{"compound": "Te-substituted α-PbO2-type TiO2 (1 Te_Ti per 16 f.u.)", "system": "stress-free", "method": "HSE06 on r2SCAN+rVV10 geometries", "remark": "the same calculation in r2SCAN+rVV10 missed its lab check; these methods wrongly put other TiO2 phases below rutile; the α-PbO2-type cell's phonons weren't tested", "energy relative to the rutile phase [meV per formula unit]": -11.3}
{"compound": "16-formula-unit brookite TiO2 cell containing 2 La in place of Ti and 1 vacant O site", "system": "lowest arrangement found, stress-free", "method": "DFT (LDA)", "remark": "the same calculation in r2SCAN+rVV10 missed its lab check; the rutile cell is partly reconstructed; the rutile cell can't hold a distortion that may lower it; the brookite cell is partly reconstructed; these methods wrongly put other TiO2 phases below rutile; the brookite cell's phonons weren't tested", "energy relative to the rutile phase [meV per formula unit]": -77.7}
{"compound": "α-PbO2-type TiO2 with 1 Ga for Ti and 1 Cl for O in 8 formula units", "system": "lowest arrangement found, stress-free", "method": "HSE06 on r2SCAN+rVV10 geometries", "remark": "the same calculation in r2SCAN+rVV10 missed its lab check; these methods wrongly put other TiO2 phases below rutile; the α-PbO2-type cell's phonons weren't tested", "energy relative to the rutile phase [meV per formula unit]": 32.0}
{"compound": "8-formula-unit brookite TiO2 cell containing 2 Er in place of Ti and 1 vacant O site", "system": "lowest arrangement found, stress-free", "method": "HSE06 on r2SCAN+rVV10 geometries", "remark": "the same calculation in r2SCAN+rVV10 missed its lab check; the brookite cell is partly reconstructed; these methods wrongly put other TiO2 phases below rutile; the brookite cell's phonons weren't tested", "energy relative to the rutile phase [meV per formula unit]": -134.1}
{"compound": "anatase TiO2:Al,Ta (1 Al and 1 Ta at Ti sites, 16-formula-unit cell)", "system": "lowest arrangement found, stress-free", "method": "DFT (LDA)", "remark": "the same calculation in r2SCAN+rVV10 missed its lab check; these methods wrongly put other TiO2 phases below rutile", "energy relative to the rutile phase [meV per formula unit]": -17.2}
{"compound": "anatase-phase TiO2 in which zirconium replaces 1 of the titanium atoms in 16 formula units", "system": "stress-free", "method": "r2SCAN+rVV10", "remark": "this method missed its lab check; these methods wrongly put other TiO2 phases below rutile", "energy relative to the rutile phase [meV per formula unit]": -3.5}
{"compound": "α-PbO2-type TiO2 with 4 Zr for Ti in 8 formula units", "system": "one quasi-random cell, stress-free", "method": "r2SCAN+rVV10", "remark": "this method missed its lab check; the α-PbO2-type cell is partly reconstructed; these methods wrongly put other TiO2 phases below rutile; the α-PbO2-type cell's phonons weren't tested", "energy relative to the rutile phase [meV per formula unit]": -113.0}
{"compound": "baddeleyite-type TiO2 with 6 Zr for Ti in 8 formula units", "system": "one quasi-random cell, stress-free", "method": "DFT-PBEsol", "remark": "not checked against measurements; these methods wrongly put other TiO2 phases below rutile; the baddeleyite-type cell's phonons weren't tested", "energy relative to the rutile phase [meV per formula unit]": -149.8}
{"compound": "anatase TiO2 with 2 Ga for Ti and 1 O vacancy in 8 formula units", "system": "lowest arrangement found, stress-free", "method": "r2SCAN+rVV10", "remark": "this method missed its lab check; the anatase cell is probably only metastable; these methods wrongly put other TiO2 phases below rutile", "energy relative to the rutile phase [meV per formula unit]": -11.5}
{"compound": "anatase-phase TiO2 with 1 Sc substituted for Ti and 1 H inserted interstitially in a cell of 8 formula units", "system": "lowest arrangement found, stress-free", "method": "DFT-PBEsol", "remark": "the same calculation in r2SCAN+rVV10 missed its lab check; these methods wrongly put other TiO2 phases below rutile", "energy relative to the rutile phase [meV per formula unit]": -31.8}
{"compound": "anatase-phase TiO2 with 1 Mg substituted for Ti and 1 O atom removed in a cell of 8 formula units", "system": "lowest arrangement found, stress-free", "method": "DFT (LDA)", "remark": "the same calculation in r2SCAN+rVV10 missed its lab check; the anatase cell is probably only metastable; these methods wrongly put other TiO2 phases below rutile", "energy relative to the rutile phase [meV per formula unit]": -10.4}
{"compound": "α-PbO2-type (TiO2)_8 cell with Al occupying 1 and Ta occupying 1 of the Ti positions", "system": "lowest arrangement found, stress-free", "method": "DFT-PBEsol", "remark": "the same calculation in r2SCAN+rVV10 missed its lab check; these methods wrongly put other TiO2 phases below rutile; the α-PbO2-type cell's phonons weren't tested", "energy relative to the rutile phase [meV per formula unit]": -23.5}